Q: What does DFT-PBEsol give for Fe at the Sn position in CoMn2Sn in F-43m, #216 (25% Fe substitution)?
A: The density of electronic states g(E) within roughly 0.4 eV on either side of the Fermi level is 0.752 states/eV per atom, the near-EF spin polarization is 44.72 %, the net spin magnetic moment per cell is 16 Bohr magnetons and the max. atomic spin moment ms is 3.325 Bohr magnetons.

Q: What does DFT-PBEsol give for CoCu4Pt in P-3m1, #164?
A: The V/N is 12.0 Å³ per atom.